DFT results

DFT (r2SCAN) run on GaB4P4Sb [Imm2] finished: longest B bond length in the first coordination shell = 2.221 Å
DFT (PBEsol) run on Mn3B4 [Immm, No. 71], +1% (010) biaxial strain finished: longest B bond length in the first coordination shell = 1.756 Å, ε⊥ (normal to the (010) plane) = -0.595 %
DFT (r2SCAN) run on IrB [Cmcm, No. 63] finished: longest B bond length in the first coordination shell = 2.321 Å
DFT (r2SCAN) run on Zr2B3 [Cmcm, No. 63], uniaxial [001] strain of +1% finished: longest B bond length in the first coordination shell = 1.866 Å, average strain perpendicular to the loading direction = -0.148 %
DFT (r2SCAN) run on CrB-type MoB finished: longest B bond length in the first coordination shell = 1.847 Å
HSE06+D3 run on C6H8B2O4 [P-1, No. 2], -1.2% (010) biaxial strain finished: longest B bond length in the first coordination shell = 1.558 Å, ε⊥ (normal to the (010) plane) = 1.561 %
DFT (PBEsol) run on NiCoFe2B4 [Amm2, No. 38], +1% (010) biaxial strain finished: longest B bond length in the first coordination shell = 2.144 Å, ε⊥ (normal to the (010) plane) = -1.193 %
DFT (r2SCAN) run on La2Fe2CoPtB4 [C222] finished: longest B bond length in the first coordination shell = 2.115 Å